HCOOH* → COOH* + H* step on the (0001) facet of Ru precovered with 0.6 p-cymene per nm², 1.59 nm² cell, cymene: p-cymene | harmonic transition-state theory on RPBE//rev-vdW-DF2 | log10 of the forward rate constant in s⁻¹ (200 °C): 8.6 | log10 of the forward rate constant in s⁻¹ (300 °C): 9.2 | log10 of the forward rate constant in s⁻¹ (400 °C): 9.7 | log10 of the backward rate constant in s⁻¹ (300 °C, per site at unit coverages): 3.1
silicon loss from adsorbed SiCH3 (SiCH3* → CH3* + Si*) on the Co/Si-terminated CoSi2(110) slab | harmonic transition-state theory on r2SCAN+rVV10//rev-vdW-DF2 (remark: the same calculation in rev-vdW-DF2 missed its lab check on barriers) | log10 of the forward rate constant in s⁻¹ (200 °C): -7.2 | log10 of the forward rate constant in s⁻¹ (300 °C): -3.8 | log10 of the forward rate constant in s⁻¹ (400 °C): -1.3 | log10 of the backward rate constant in s⁻¹ (300 °C, per site at unit coverages): 3.6
reaction Mo(CH2CHCH2)Cp(CO)2* → Mo(cyclo[CCHCHCHCH])(CH2CHCH2)(CO)2* + H* on Mo(321) precovered with 10.8 O per nm², 1.67 nm² cell | harmonic transition-state theory on r2SCAN+rVV10//rev-vdW-DF2 (remark: the same calculation in rev-vdW-DF2 missed its lab check on clean surfaces' barriers; an adsorbed state may be short-lived; it may split as it lands; the barrier may be far too high, as the path may not begin at the reactant's lowest pose; may be too fast, as any rise to the separated fragments isn't counted) | log10 of the forward rate constant in s⁻¹ (200 °C): 3.5 | log10 of the forward rate constant in s⁻¹ (300 °C): 4.6 | log10 of the forward rate constant in s⁻¹ (400 °C): 5.5
CH3OH* → CH2OH* + H* on Ir(211) precovered with 1.8 CH2CHCH2/nm², 1.09 nm² cell | harmonic transition-state theory on RPBE//rev-vdW-DF2 | log10 of the forward rate constant in s⁻¹ (200 °C): 7.3 | log10 of the forward rate constant in s⁻¹ (300 °C): 8.2 | log10 of the forward rate constant in s⁻¹ (400 °C): 8.9 | log10 of the backward rate constant in s⁻¹ (300 °C, per site at unit coverages): 2.9
Si2H6* dissociation to SiH3SiH2* + H* over Si-precovered, Si-terminated NiSi2(111) (15.6 adatoms/nm²), 1.15 nm² cell | harmonic transition-state theory on r2SCAN+rVV10//rev-vdW-DF2 (remark: the same calculation in rev-vdW-DF2 missed its lab check on clean surfaces' barriers) | log10 of the forward rate constant in s⁻¹ (200 °C): 5.1 | log10 of the forward rate constant in s⁻¹ (300 °C): 6.3 | log10 of the forward rate constant in s⁻¹ (400 °C): 7.2 | log10 of the reaction probability per collision from the gas (300 °C): -6.1
Rh(100)-mediated conversion of the BOC(CH3)(CHC(CH3)(O)) adsorbate to acetylacetonate and B adspecies, acac: acetylacetonate | harmonic transition-state theory on RPBE//rev-vdW-DF2 | log10 of the forward rate constant in s⁻¹ (200 °C): 1.0 | log10 of the forward rate constant in s⁻¹ (300 °C): 3.1 | log10 of the forward rate constant in s⁻¹ (400 °C): 4.6 | log10 of the backward rate constant in s⁻¹ (300 °C, per site at unit coverages): 4.8
dissociation of adsorbed ZrBr into adsorbed Zr and Br on the Al-terminated (110) surface of D0₂₃-type ZrAl3 | harmonic transition-state theory on rev-vdW-DF2 (remark: this method missed its lab check on barriers) | log10 of the forward rate constant in s⁻¹ (200 °C): 0.3 | log10 of the forward rate constant in s⁻¹ (300 °C): 2.4 | log10 of the forward rate constant in s⁻¹ (400 °C): 3.9 | log10 of the backward rate constant in s⁻¹ (300 °C, per site at unit coverages): 8.9
AlH(CH3)F* dissociation to Al(CH3)F* + H* on the RuAl(110) surface exposing both Al and Ru | harmonic transition-state theory on optB88-vdW//rev-vdW-DF2 (remark: the same calculation in rev-vdW-DF2 missed its lab check on barriers) | log10 of the forward rate constant in s⁻¹ (200 °C): 11.0 | log10 of the forward rate constant in s⁻¹ (300 °C): 11.4 | log10 of the forward rate constant in s⁻¹ (400 °C): 11.7 | log10 of the backward rate constant in s⁻¹ (300 °C, per site at unit coverages): 13.1 | log10 of the reaction probability per collision from the gas (300 °C): 0.0
dissociation of adsorbed Ni(CH2CHCH2)2 into adsorbed Ni(CH2CHCH2)(CH2CHCH) and H on CH3-precovered Al/Ni-terminated NiAl(110) (6.4 CH3/nm²), 0.94 nm² cell | harmonic transition-state theory on optB88-vdW//rev-vdW-DF2 (remark: the same calculation in rev-vdW-DF2 missed its lab check on clean surfaces' barriers; the barrier may be far too high, as the path may not begin at the reactant's lowest pose; may be too fast, as any rise to the separated fragments isn't counted) | log10 of the forward rate constant in s⁻¹ (200 °C): -1.1 | log10 of the forward rate constant in s⁻¹ (300 °C): 1.2 | log10 of the forward rate constant in s⁻¹ (400 °C): 2.7 | log10 of the reaction probability per collision from the gas (300 °C, if the layer doesn't block it): -8.6
reaction Zr(CH3O)(MeCp)2(CH2)* → Zr(CH3O)(MeCp)2* + CH2* on Si-terminated ZrSi2(021) (axes c < a < b) | harmonic transition-state theory on r2SCAN+rVV10//rev-vdW-DF2 (remark: the same calculation in rev-vdW-DF2 missed its lab check on barriers) | log10 of the forward rate constant in s⁻¹ (200 °C): 5.0 | log10 of the forward rate constant in s⁻¹ (300 °C): 6.3 | log10 of the forward rate constant in s⁻¹ (400 °C): 7.2 | log10 of the backward rate constant in s⁻¹ (300 °C, per site at unit coverages): 6.9
reaction Co(tmeda)Cl2* + Si(CH3)3* → Co(tmeda)Cl* + SiCl(CH3)3* on Co(0001), tmeda: tetramethylethylenediamine | harmonic transition-state theory on rev-vdW-DF2 (remark: this method missed its lab check on barriers; a bond is so stretched that an adsorbate may be little more than its pieces; the barrier may be far too high, as the path may not begin at the reactant's lowest pose; the path may not begin at the reactant's pose; only an estimate, as no saddle converged) | log10 of the forward rate constant in s⁻¹ (200 °C, per site at unit coverages): -6.6 | log10 of the forward rate constant in s⁻¹ (300 °C, per site at unit coverages): -3.1 | log10 of the forward rate constant in s⁻¹ (400 °C, per site at unit coverages): -0.7
reaction TiF4* + SiI3* → TiF3* + SiFI3* on Si-terminated C49-TiSi2(021) (axes a < c < b) | harmonic transition-state theory on r2SCAN+rVV10//rev-vdW-DF2 (remark: the same calculation in rev-vdW-DF2 missed its lab check on barriers; the surface itself rearranges; an adsorbate has partly split; further bonds break past the saddle) | log10 of the forward rate constant in s⁻¹ (200 °C, per site at unit coverages): 7.2 | log10 of the forward rate constant in s⁻¹ (300 °C, per site at unit coverages): 8.2 | log10 of the forward rate constant in s⁻¹ (400 °C, per site at unit coverages): 8.8
reaction Al(hfac)Cl* → Al(hfac)* + Cl* on Al/Cu-terminated η2-CuAl(001) (axes b < c < a), hfac: hexafluoroacetylacetonate | harmonic transition-state theory on rev-vdW-DF2 (remark: this method missed its lab check on barriers) | log10 of the forward rate constant in s⁻¹ (200 °C): 6.0 | log10 of the forward rate constant in s⁻¹ (300 °C): 7.2 | log10 of the forward rate constant in s⁻¹ (400 °C): 8.0 | log10 of the backward rate constant in s⁻¹ (300 °C, per site at unit coverages): 10.9
reaction HfH(cyclo[CCHCHCHCH])Cp(NH)Cl* → HfH(cyclo[CCHCHCHCH])CpCl* + NH* on Hf/N-terminated HfN(100) | harmonic transition-state theory on optB88-vdW//rev-vdW-DF2 (remark: the same calculation in rev-vdW-DF2 missed its lab check on barriers; the barrier may be too low, as DFT didn't follow the whole path) | log10 of the forward rate constant in s⁻¹ (200 °C): -9.1 | log10 of the forward rate constant in s⁻¹ (300 °C): -5.3 | log10 of the forward rate constant in s⁻¹ (400 °C): -2.6 | log10 of the backward rate constant in s⁻¹ (300 °C, per site at unit coverages): 6.1
the reaction CH2CH2I* → C2H4* + I* on Pt(111) | harmonic transition-state theory on rev-vdW-DF2 (remark: this method missed its lab check on barriers) | log10 of the forward rate constant in s⁻¹ (200 °C): 12.7 | log10 of the forward rate constant in s⁻¹ (300 °C): 12.8 | log10 of the forward rate constant in s⁻¹ (400 °C): 12.9 | log10 of the backward rate constant in s⁻¹ (300 °C, per site at unit coverages): 0.5
elementary step PtF6* → PtF5* + F* on the Cl-precovered (5.7 per nm²) Si-terminated PtSi(011) surface, axes b < a < c, 1.58 nm² cell | harmonic transition-state theory on rev-vdW-DF2 (remark: this method missed its lab check on clean surfaces' barriers; the surface itself rearranges; the layer rearranges into a higher form than its reference, and a lower one may exist; an adsorbed state may be short-lived; no saddle, as the path falls straight to the products; may be too fast, as any rise to the separated fragments isn't counted; further bonds break past the saddle) | log10 of the forward rate constant in s⁻¹ (200 °C): 12.9 | log10 of the forward rate constant in s⁻¹ (300 °C): 12.9 | log10 of the forward rate constant in s⁻¹ (400 °C): 12.9
elementary step CH3C(O)CHC(CH2)O* + * → CH3CCHC(CH2)O* + O* on Ni2Al3(10-11) with Al termination | harmonic transition-state theory on rev-vdW-DF2 (remark: this method missed its lab check on barriers) | log10 of the forward rate constant in s⁻¹ (200 °C): 8.4 | log10 of the forward rate constant in s⁻¹ (300 °C): 9.3 | log10 of the forward rate constant in s⁻¹ (400 °C): 10.0 | log10 of the backward rate constant in s⁻¹ (300 °C, per site at unit coverages): 1.5
Mo(N(CH3)2)3* → Mo(N(CH3)2)2* + N(CH3)2* on the Si-terminated Mo5Si3(110) surface | harmonic transition-state theory on rev-vdW-DF2 (remark: this method missed its lab check on barriers) | log10 of the forward rate constant in s⁻¹ (200 °C): 11.4 | log10 of the forward rate constant in s⁻¹ (300 °C): 11.6 | log10 of the forward rate constant in s⁻¹ (400 °C): 11.7 | log10 of the backward rate constant in s⁻¹ (300 °C, per site at unit coverages): 0.8
SiH2Cl2* dissociating to SiH2Cl* and Cl* on δ-Ni2Si(100) (b < a < c), Ni-terminated and precovered with 22.9 Ni/nm², 1.05 nm² cell | harmonic transition-state theory on optB88-vdW//rev-vdW-DF2 (remark: the same calculation in rev-vdW-DF2 missed its lab check on clean surfaces' barriers; an adsorbed state may be short-lived; it may split as it lands; the path may rise further; only an estimate, as no saddle converged; further bonds break past the saddle) | log10 of the forward rate constant in s⁻¹ (200 °C): 12.0 | log10 of the forward rate constant in s⁻¹ (300 °C): 12.0 | log10 of the forward rate constant in s⁻¹ (400 °C): 12.1
the reaction SiH3Cl* → SiH3* + Cl* on Co/Si-terminated CoSi(100) precovered with 2.6 acac per nm², 1.56 nm² cell, acac: acetylacetonate | harmonic transition-state theory on optB88-vdW//rev-vdW-DF2 (remark: the same calculation in rev-vdW-DF2 missed its lab check on clean surfaces' barriers; the barrier may be too high, as the path starts above the reactants' lowest state) | log10 of the forward rate constant in s⁻¹ (200 °C): 5.7 | log10 of the forward rate constant in s⁻¹ (300 °C): 6.9 | log10 of the forward rate constant in s⁻¹ (400 °C): 7.8 | log10 of the backward rate constant in s⁻¹ (300 °C, per site at unit coverages): 7.3 | log10 of the reaction probability per collision from the gas (300 °C, if the layer doesn't block it): -5.1
the reaction SiH3N(CH3)2* → N(CH3)2* + SiH3* on Si-terminated TaSi2(10-12) precovered with 6.5 I per nm², 1.53 nm² cell | harmonic transition-state theory on RPBE//rev-vdW-DF2 (remark: the surface itself rearranges; an adsorbed state may be short-lived; it may split as it lands; the layer rearranges into a higher form than its reference, and a lower one may exist; the search may have missed a lower arrangement of the layer; may be too fast, as any rise to the separated fragments isn't counted; the reactant is unbound in this method, so this means little) | log10 of the forward rate constant in s⁻¹ (200 °C): -34.9 | log10 of the forward rate constant in s⁻¹ (300 °C): -27.2 | log10 of the forward rate constant in s⁻¹ (400 °C): -21.8
reaction Cu(hfac)(cod)* → Cu(hfac)* + cod* on Al-terminated θ-CuAl2(001) precovered with 1.6 hfac per nm², 1.83 nm² cell, cod: 1,5-cyclooctadiene, hfac: hexafluoroacetylacetonate | harmonic transition-state theory on rev-vdW-DF2 (remark: this method missed its lab check on clean surfaces' barriers; the surface itself rearranges; the layer rearranges into a higher form than its reference, and a lower one may exist; an adsorbed state may be short-lived; it may split as it lands; the barrier may be far too high, as the path may not begin at the reactant's lowest pose; may be too fast, as any rise to the separated fragments isn't counted; further bonds break past the saddle) | log10 of the forward rate constant in s⁻¹ (200 °C): -0.5 | log10 of the forward rate constant in s⁻¹ (300 °C): 2.0 | log10 of the forward rate constant in s⁻¹ (400 °C): 3.7
conversion of the ring species cyclo[CCCCHCHCH]* to cyclo[CCCCCHCH]* with release of H* onto Si/Ti-terminated Ti5Si3(0001) | harmonic transition-state theory on RPBE//rev-vdW-DF2 (remark: the program warned about an electronic state) | log10 of the forward rate constant in s⁻¹ (200 °C): -10.4 | log10 of the forward rate constant in s⁻¹ (300 °C): -6.2 | log10 of the forward rate constant in s⁻¹ (400 °C): -3.2 | log10 of the backward rate constant in s⁻¹ (300 °C, per site at unit coverages): -3.5
elementary step Al(C2H5)2* + Ti(CH3)Cl3* → Al(C2H5)2Cl* + Ti(CH3)Cl2* on Al-terminated Al3Ti(110) | harmonic transition-state theory on RPBE//rev-vdW-DF2 (remark: further bonds break past the saddle) | log10 of the forward rate constant in s⁻¹ (200 °C, per site at unit coverages): 5.3 | log10 of the forward rate constant in s⁻¹ (300 °C, per site at unit coverages): 6.5 | log10 of the forward rate constant in s⁻¹ (400 °C, per site at unit coverages): 7.4 | log10 of the backward rate constant in s⁻¹ (300 °C, per site at unit coverages): 8.7